r2SCAN on r2SCAN+rVV10 geometries gives intact adsorbed ZrCl4 on amorphous SiO₂ bearing 4.1 silicon-bound CH₃ groups per square nanometer (θ = 0.69 nm⁻²) (remark: one small patch, and a learned potential made the glass; at best metastable, as a reacted form is lower) a change in the vacuum energy level from the adsorbate-free to the adsorbate-covered surface of 1.06 eV.

r2SCAN on HSE06 geometries gives a boron–vacancy defect pair (BSi–VSi) in diamond cubic Si in Fd3̄m (charge 0, spin 1/2, about Cs symmetry, nucleus: Si with 4 Si at 2.36 Å, 5.89 Å from the atom with the most spin) (remark: the isotropic part lacks core polarization) a ²⁹Si Fermi contact term of -12.8 MHz and an axial component b of the ²⁹Si hyperfine tensor (A∥ = a + 2b) of -1.52 MHz.

r2SCAN meta-GGA gives nitrogen vacancy near the Si₃N₄/Si(001) interface (d = 0.2 Å into a-Si₃N₄ from interface 2, 3 Si nearest neighbors, EF − EV(Si) = 0, N₂-molecule chemical potential) (remark: one site in one model; a nearby site is lower; a lower state of another sort isn't counted; not checked against measurements) a ΔHf (q = +1) of 2.53 eV.

optB88-vdW//r2SCAN+rVV10 gives the reaction [C4H10O3Si]H* + MoCl5 → [C4H10O3Si]MoCl4* + HCl at a full inhibitor layer of butyltrihydroxysilane (bound by Si(nBu)(OH)3 → SiC4H11O3* + ½ H2; 5.4 per nm²) on bare W(110) (1.48 nm² cell) (remark: not checked against measurements; from a constrained structure, not a true saddle) an ETS − E(separated reactants) of 0.69 eV.

HSE06 + Boltzmann transport with a constant mean free path predicts that YAgSb2 in P4/nmm (r2SCAN structure) (remark: not checked against measurements) has a three-axis average of the transverse orbital MR at a field-mean free path product of 100 T nm of 3.8 %, a three-axis average of the transverse orbital MR at a field-mean free path product of 1000 T nm of 100 %, a three-axis-averaged longitudinal orbital magnetoresistance at Bλ = 100 T·nm of 2.4 % and a three-axis-averaged longitudinal orbital magnetoresistance at Bλ = 1000 T·nm of 33 %.

r2SCAN+rVV10 gives a single Ru atom on free-standing 1H-MoS₂ monolayer with a double O_S substitution at one S column (at the energy maximum along the penetration reaction coordinate) a distance from the sheet's mid-plane of 0.25 Å, a Bader charge of Ru of 0.28 e, a m_Hirshfeld(Ru) of 0.00 μ_B, a total magnetisation of 0 μ_B, a shortest Ru–S distance d_min of 2.23 Å and a shortest Ru–Mo distance d_min of 2.34 Å.

optB88-vdW//rev-vdW-DF2 predicts that the reaction Ru(acac)(CO)2* → Ru(CO)2* + acac* on Ru(10-11) (acac: acetylacetonate) (remark: this method puts whole depositions too far uphill) has a ΔE_rxn (species adsorbed separately) of -0.29 eV.

r2SCAN-D4//PBE0-D3(BJ) gives the gas-phase reaction Ti(NEtMe)4 → Ti(NHMe)(NEtMe)3 + C2H4 (remark: not checked against measurements) an enthalpy of activation at 298 K (one step) of 255.2 kJ/mol.

ωB97M-V//r2SCAN+rVV10 gives atomic Cl on H/Ge(111) with a single H bonded to each top Ge atom (coverage 0.80 per nm², reacted: HCl (with H from the surface, unbound)) (remark: not checked against measurements; other products may be lower) a reactive chemisorption energy, gas-phase reference (negative = exothermic) of -1.37 eV.

scalar-relativistic r2SCAN predicts that an isolated pair of neutral Tc and W atoms (lowest electronic state found, spin-unrestricted) has a net number of unpaired electrons at 0.35 Å of 1, a net number of unpaired electrons at 0.45 Å of 3, a net number of unpaired electrons at 0.5 Å of 3, a net number of unpaired electrons at 0.6 Å of 3, a net number of unpaired electrons at 0.7 Å of 3 and a net number of unpaired electrons at 0.8 Å of 3.

r2SCAN+rVV10 gives tricarbonyl(trimethylenemethane)ruthenium adsorbed on a full inhibitor layer of acetylacetone (enol) (bound by Hacac → C5H7O2* + ½ H2; 2.7 per nm²), less one molecule per cell, on clean cobalt (0001) surface (lateral cell area: 1.47 nm²) (remark: not checked against measurements; the inhibitors move aside, over an unknown barrier) a non-dissociative adsorption energy (negative if bound) of -2.04 eV.

ωB97X-D3(BJ) predicts that the gas-phase reaction HfI4 + cyclo[OSiH2OSiH2OSiH2] → Hf(OSiH2OSiH2OSiH2I)I3 (second reactant: a molecular model of a siloxane ring of three Si; surface modeled: silica) (remark: the new group bends back onto the metal, which a surface may not allow; the bond is only partly broken in the product) has a Hirshfeld atomic charge q(Hf) in the product of 0.48 e and a Hirshfeld partial charge on Si at the reaction center of the product of 0.40 e.

DFT (PBEsol) gives polar orthorhombic (Pca21) HfO₂ (ε_biax = -1%, (101) film, monodomain, axes: 1 long, 3 along P (P = 0 in fluorite)) (remark: not checked against measurements) a second-order elastic constant C44 of 95 GPa, a second-order elastic constant C55 of 98 GPa and a second-order elastic constant C66 of 141 GPa.

HISS gives the O₂ interstitial in amorphous InGaZnO₄ with a low mass density of 4.75 g cm⁻³ (adjacent to a void, where the charge 0 state is a triplet O₂ molecule with no metal bound to either O) (remark: a learned potential made the glass; not checked against measurements, and a related check on crystals missed; one site in one model) a charge-state transition level (2-/0) under the CBM of 0.29 eV, a charge-state transition level (-/0) under the CBM of 0.43 eV and a charge-state transition level (2-/-) under the CBM of 0.15 eV.

scalar-relativistic r2SCAN predicts that a pair of neutral Ni and Nb atoms in vacuum (lowest-lying electronic state obtained) has a highest occupied orbital eigenvalue εH at 1.2 Å of -3.48 eV, a highest occupied orbital eigenvalue εH at 1.3 Å of -3.39 eV, a highest occupied orbital eigenvalue εH at 1.4 Å of -3.30 eV, a highest occupied orbital eigenvalue εH at 1.5 Å of -3.24 eV, a highest occupied orbital eigenvalue εH at 1.6 Å of -3.75 eV and a highest occupied orbital eigenvalue εH at 1.8 Å of -3.75 eV.

r2SCAN-D4/SMD//B3LYP-D4 gives the aqueous cleavage of the Si-N bond of Si(NH2)3-NH2 (a cluster model of silicon nitride) by HF2⁻ (3 further explicit waters, etchant at 1 mol/L, an alternative to the lowest path found, associative path) (remark: this method missed its lab check; ωB97M-V's Si-N barriers are far below those from measured etch rates) a free energy of activation ΔG_act (25 °C, max. rise from reactants or any prior minimum) of 32.2 kJ/mol.

r2SCAN meta-GGA gives a titanium–oxygen defect pair (Ti_Ga–Oᵢ) in monoclinic Ga₂O₃ (lowest-energy structure taken separately for each charge) (remark: the pair may not be bound; the supercell may bias an open shell's anisotropy; not checked against measurements) a lowest principal value of the elastic dipole tensor for q = +2, EF = E_VBM (positive = expansive) of 6.8 eV, an intermediate principal double-force moment of the defect (elastic dipole, positive = expansive), charge +2, Fermi level at the top of the valence band of 11.3 eV and a highest elastic dipole principal value for the defect with charge +2, Fermi level at the top of the valence band (expansion positive) of 13.0 eV.

RPBE//rev-vdW-DF2 predicts that N loss from HCN* to form CH* and N* on the Si-terminated (112) facet of tetragonal-phase MoSi₂ already carrying 16.9 Si adatoms per nm² (simulation cell of 1.24 nm² in the surface plane) (remark: the layer has a lower arrangement that the search missed; the barrier may be too high, as the path starts above the reactants' lowest state; the surface itself rearranges; counts from the reactant's rearranged layer; the top may be too high, as its layer is in a higher form than the reactant's) has an energy of the activated complex relative to the reactant in the gas phase of 0.05 eV and an ETS(covered) − ETS(clean), both relative to the gas phase of -0.12 eV.

ωB97M-V without VV10//ωB97X-D3(BJ) predicts that gaseous InHMe2 (name: hydridodimethylindium) (remark: not checked against measurements) has an α_iso (static, electronic) of 9.74 Å^3.

PBEsol on r2SCAN geometries gives interstitial O (2.1 Å into the monoclinic HfO2(001) from the electrode's outer plane; nearest its centre are O at 0.0 Å, Hf at 2.0 Å and Hf at 2.1 Å) in a stack of monoclinic-phase HfO₂(001) capacitor with Ti₃AlC(001) electrodes (remark: atoms' shifts narrowly missed their lab check; one small model of the interface; includes a wider rearrangement of the stack; the stack's own moments are left out) an initial-state contribution to the defect-induced O 1s binding-energy shift of an atom 3.4 Å from the defect's center of 0.18 eV, an initial-state contribution to the defect-induced Hf 4f binding-energy shift of an atom 3.6 Å from the defect's center of -0.14 eV and an average initial-state O 1s BE shift due to the defect for 2 atoms 3.8 Å from its center of 0.00 eV.

HSE06 (partly with r2SCAN force constants) + T-matrix and Boltzmann transport gives substitutional sulfur on the nitrogen site (SN) in wurtzite GaN (+1 charge state, 1 × 10²⁰ defects per cm³, at 300 K within the relaxation time approximation, excluding scattering by free carriers) (remark: the same calculation in r2SCAN missed its lab check on dopants that give free carriers; the defect's scattering is probably a little low) a phonon frequency at 50% cumulative lattice thermal conductivity of 2.3 THz and a Λph at 50% cumulative κph of 790 nm.

RPBE//rev-vdW-DF2 predicts that surface decomposition of CH₃OH* to CH₂OH* + H* on the Si termination of Mo₅Si₃(110) (remark: not checked against measurements) has a ΔE_rxn (species adsorbed separately) of -0.06 eV.

r2SCAN meta-GGA gives polar o-phase Hf₀.₅Zr₀.₅O₂ (Pca2_1) doped with Sc on 6.25% of cation sites, with 1.56% of the O sites vacant for charge compensation and a further 3.12% vacant uncompensated (all stresses relaxed to zero, one SQS model Hf₁₅Zr₁₅Sc₂O₆₁, homogeneous (not domain-wall) switching with polar and spacer layers swapped) (remark: the same calculation in r2SCAN+rVV10 missed its lab check; real films switch at far lower fields) an Ec (intrinsic, max. path slope, forward) of 11.1 MV/cm and an intrinsic coercive field for backward switching, from the steepest slope of the energy path of 6.0 MV/cm.

DFT-LDA predicts that a bilayer of α-In2Se3-type In2S3 (fourfold side down) on α-In2Se3-type In2S3 (fourfold side up) in AcBbA AcCbA stacking (site letters run upward through the stack, cations lowercase and anions uppercase) (remark: not checked against measurements; a layer's own planes slip at some shifts, so it may keep its form only by symmetry) has an energy relative to AcBbA BaAcB stacking of 75.86 meV per unit cell and a vertical distance between the nearest atomic planes of adjacent layers of 3.675 Å.

LAK on r2SCAN geometries predicts that an In atom (bonded to 6 O; 3.62 Å from the defect) at an O vacancy holding one H (charge -1; as H on metal; the missing O was bonded to 3 In and 1 Ga; nearest metals Ga at 1.4 Å, In at 2.0 Å, In at 2.5 Å, In at 3.6 Å and Ga at 3.9 Å) in amorphous In-Ga-Zn oxide (In:Ga:Zn = 3:1:1) (remark: such values missed their lab check, which had only other elements; a learned potential made the glass; metals trap two of the electrons, and in HSE06 such forms are almost never as stable as charge +1) has a C_Q (e²qQ/h) of ¹¹⁵In of -108 MHz.

HSE06 on r2SCAN geometries gives a Ga atom (neighbours O at 1.79, 1.79 and 1.83 Å; nearest metal In at 2.90 Å; 2.42 Å from the defect) at an O vacancy (charge +1; the missing O was bonded to 2 Ga and 1 Zn; nearest metals Zn at 2.0 Å, Ga at 2.3 Å, Ga at 2.4 Å, Ga at 3.0 Å and In at 3.4 Å) in amorphous In-Ga-Zn oxide (In:Ga:Zn = 1:3:2) (remark: not checked against measurements; a learned potential made the glass; this method's Ga and In couplings were 30 to 70% too small in two measured radicals; the isotropic part lacks core polarization; this form is never the stable one in HSE06) an a_iso for ⁶⁹Ga of 765 MHz, a ⁶⁹Ga principal HFCC (smallest in magnitude) of 715 MHz, a ⁶⁹Ga HFC tensor principal value of intermediate magnitude of 720 MHz and a gallium-69 principal hyperfine parameter A of largest magnitude of 859 MHz.

PBEsol + Landauer transport predicts that the TiSi₂(001)/C/TiSi₂(001) sandwich structure (C54 TiSi₂, 6.8 C atoms per nm²) (bottom-to-top sequence, in-plane close-packed directions aligned, indexed with a < b < c) (remark: the same calculation in r2SCAN missed its lab check on sharp joins of pure metals; an idealized interface; a lower structure may exist) has a RA product of 2.80 fΩ m², a mean electron reflectance of 60.1 % and an area-normalized Landauer conductance of 0.2147 ×10¹⁵ S/m².

r2SCAN meta-GGA predicts that F segregant at the Σ11 (113)[11̄0] STGB in fcc Rh (replacing the least crowded rhodium atom, one solute atom for every 0.84 nm²) (remark: this method missed its lab check) has a segregation energy relative to a substitutional site in bulk Rh (negative = favorable segregation) of -0.52 eV.

rev-vdW-DF2 gives Al(N(CH₃)₂)Cl₂ adspecies on the Al-terminated (110) surface of Al₃Ta (remark: this method missed its lab check on binding energies) a free energy of adsorption with harmonic vibrational contributions at 200 °C and 10 Pa of -1.30 eV, a free energy of adsorption with harmonic vibrational contributions at 300 °C and 10 Pa of -1.01 eV and a free energy of adsorption with harmonic vibrational contributions at 400 °C and 10 Pa of -0.73 eV.

HSE06 hybrid DFT gives Si on Hf's site in HfZrO4 in Pc (polar orthorhombic phase, Hf and Zr in alternate (001) planes, charge +1, spin 1/2, about C1 symmetry) an integrated spin density summed over all Hf sites of -0.02 electrons, an integrated spin density summed over all O sites of 1.03 electrons, an integrated spin density summed over all Si sites of 0.00 electrons and an integrated spin density summed over all Zr sites of -0.01 electrons.

HSE06 hybrid DFT gives N-vacancy defect near the interface between Al₂O₃ and Al₀.₂₅Ga₀.₇₅N(0001) (1.5 Å into the Al0.25Ga0.75N from interface 1, the Ga face, (0001), of Al0.25Ga0.75N against Al2O3, total charge +2, reaction: H in the N vacancy → the vacancy + H on a nearby anion) (remark: one path at one site in one model; not checked against measurements) a forward activation energy of 1.80 eV.

rev-vdW-DF2//r2SCAN+rVV10 predicts that the reaction In(OiPr)* + iPrOH(g) → In(OiPr)2* + H* (on O) at a top In atom (originally bonded to 5 O) on bare bixbyite In2O3(111) (1.78 nm² cell) (remark: not checked against measurements; a state may be metastable) has a reaction energy of ligand uptake of -1.69 eV.